{"compound": "Sc2Tc3Rh", "space_group": "P6_3/mmc", "method": "r2SCAN meta-GGA", "shear modulus G [GPa]": 65, "E [GPa]": 175}
{"compound": "ordered Rb1.5K0.5LiFeF6", "space_group": "Pn-3m", "method": "r2SCAN meta-GGA", "shear modulus G [GPa]": 25, "E [GPa]": 63}
{"compound": "CuAu-type NaBi", "method": "r²SCAN+rVV10", "shear modulus G [GPa]": 17, "E [GPa]": 43}
{"compound": "Ta3V3C", "space_group": "Fd-3m", "method": "r2SCAN meta-GGA", "shear modulus G [GPa]": 99, "E [GPa]": 260}
{"compound": "TiNb3", "space_group": "Fm-3m", "method": "r2SCAN meta-GGA", "shear modulus G [GPa]": 16, "E [GPa]": 46, "measured": "Ti0.25Nb0.75 (alloy, Im-3m): Young's modulus 104 GPa (298 K, dynamic impact)"}
{"compound": "YCu2O4", "space_group": "C2/c", "method": "r²SCAN+U", "shear modulus G [GPa]": 72, "E [GPa]": 191}
{"compound": "BaHfSe3", "space_group": "P2_1/c", "method": "r2SCAN meta-GGA", "shear modulus G [GPa]": 15, "E [GPa]": 38}
{"compound": "Co3B", "space_group": "Cmcm", "method": "r2SCAN meta-GGA", "shear modulus G [GPa]": 108, "E [GPa]": 282, "measured": "Co3B (amorphous): Young's modulus 176.5 GPa (293 K)"}